First-principles data

Ca3Cu6P5 in #59 by DFT-r2SCAN → average atomic basin volume of calcium from Bader analysis 12.8 Å3, average atomic basin volume of copper from Bader analysis 13.0 Å3, average atomic basin volume of phosphorus from Bader analysis 21.2 Å3
HfNi5 in #191 by DFT-r2SCAN → cell volume per atom 12.3 A^3/atom